formula, space group, system, functional, remark, result
HZO (HfZrO4), "Pc, monoclinic", "Si substitutional on Hf, polar orthorhombic phase, Hf and Zr in alternate (001) planes, charge 0, atom: O with 1 Si at 1.62 Å, 1 Hf at 2.28 Å and 1 Zr at 2.30 Å, 1.6 Å from the defect", HSE06 ΔSCF on r²SCAN geometries, such values missed their lab check, O 1s binding energy shift with respect to the corresponding site in the pristine bulk 1.20 eV; O 1s XPS chemical shift vs. the mean of all oxygen sites in the defect-free crystal 0.96 eV
"amorphous multicomponent oxide with In, Ga and Zn cations in a mole ratio of 4:1:1", -, "O atom (of a hydroxyl; neighbours Ga at 1.85 Å (which has 4 O), In at 2.16 Å (4 O); H at 1.007 Å; 1.01 Å from the defect) at an O vacancy holding two H (charge +2; as one H on metal and a hydroxyl; the missing O was bonded to 2 In, 1 Ga and 1 Zn; nearest metals In at 1.6 Å, Ga at 2.4 Å, In at 2.5 Å, Zn at 2.8 Å and In at 3.7 Å)", LAK ΔSCF on r²SCAN geometries, "a learned potential made the glass; without the cell's charged background, about 0.2 eV higher per unit of positive charge", ΔBE(O 1s) relative to the O mean in the defect-free film 1.48 eV
a-In-Ga-O (cation ratio In:Ga = 2:1), -, "O atom (of a hydroxyl; neighbours In at 2.20 Å (which has 5 O), In at 2.23 Å (6 O), In at 2.25 Å (6 O); H at 1.012 Å; 1.01 Å from the defect) at an O vacancy holding two H (charge +2; as one H on metal and a hydroxyl; the missing O was bonded to 4 In; nearest metals In at 2.1 Å, In at 2.2 Å, In at 2.3 Å, In at 2.6 Å and In at 3.6 Å)", LAK ΔSCF on r²SCAN geometries, "a learned potential made the glass; without the cell's charged background, about 0.2 eV higher per unit of positive charge", ΔBE(O 1s) relative to the O mean in the defect-free film 1.52 eV
metal-insulator-metal stack of monoclinic (010) HfO2 with (001) TiN electrodes, -, O atom (bonded to 2 Hf at 1.97 to 2.10 Å and 1 Ti at 2.08 Å; 3.0 Å from the defect's centre; 2.0 Å into the monoclinic HfO2(010) from the electrode's outer plane) at interstitial F (2.0 Å into the monoclinic HfO2(010) from the electrode's outer plane) in a stack, r²SCAN ΔSCF, "atoms' shifts narrowly missed their lab check; one small model of the interface; the stack has a lower, rebuilt form; includes a wider rearrangement of the stack; atoms move off their sites; the shift's zero is unsure by a few tenths of an eV", ΔEB(O 1s) with respect to the mean EB 3 to 5.5 Å from the metal in monoclinic HfO2(010) without the defect -0.54 eV
SiO2 on the polar faces of 4H-SiC (model 3), -, O atom (bonded to 2 Si at 1.59 to 1.60 Å with an angle of 162°; 3.4 Å from the defect's centre; 1.9 Å into the amorphous SiO2 from the interface at the C face (000-1) of 4H-SiC) at a C dangling bond (backed by three Si) with added F (charge 0; at the interface at the C face (000-1) of 4H-SiC) in a stack, PBEsol ΔSCF on HSE06 geometries, atoms' shifts narrowly missed their lab check; one small model of the interface, "O 1s binding energy shift relative to the average inside the defect-free amorphous SiO2 -0.31 eV; O 1s ΔBE (initial-state part, ref. mean BE inside a-SiO2 without the defect) -0.08 eV; core-hole screening part of the oxygen 1s XPS peak shift from the mean position inside the defect-free amorphous SiO2 layer -0.23 eV"
amorphous HfO2 on amorphous InGaZnO4, -, "O atom (bonded to 1 Al at 1.82 Å, 1 Ga at 1.90 Å and 1 In at 2.27 Å; bonded to the added Al; 6.5 Å into the amorphous InGaZnO4 from the interface) at Al on Ga's site with added H (charge +1; 6.1 Å into the amorphous InGaZnO4 from the interface) in a stack", PBEsol ΔSCF on HSE06 geometries, atoms' shifts narrowly missed their lab check; one small model of the interface, "O 1s binding energy shift relative to the average inside the defect-free amorphous InGaZnO4 1.12 eV; O 1s ΔBE (initial-state part, ref. mean BE inside a-InGaZnO4 without the defect) 0.90 eV; core-hole screening part of the oxygen 1s XPS peak shift from the mean position inside the defect-free amorphous InGaZnO4 layer 0.22 eV"
SiO2 film on the Si(001) substrate, -, "O atom (bonded to 2 Si at 1.61 to 1.63 Å with an angle of 144°; 3.9 Å from the defect's centre; 1.8 Å into the amorphous SiO2 from the interface) at a Si dangling bond (backed by three Si, a model of the Pb1 centre) with N in place of the Si (charge 0; 1.2 Å into the Si from the interface) in a stack", HSE06 ΔSCF, atoms' shifts narrowly missed their lab check; one small model of the interface, O 1s binding energy shift relative to the average inside the defect-free amorphous SiO2 -0.64 eV
α-quartz silicon dioxide, -, "O self-interstitial adjacent to a C substitutional on Si, charge 0, atom: O with 1 C at 1.41 Å and 1 O at 1.46 Å, part of the defect", r²SCAN ΔSCF, such values missed their lab check, O 1s core-level shift (CLS) referenced to the ideal bulk crystal 1.56 eV; initial-state term of ΔEB(O 1s) (defective minus perfect crystal) 2.10 eV; screening contribution to the O 1s binding-energy shift with respect to the pristine crystal -0.54 eV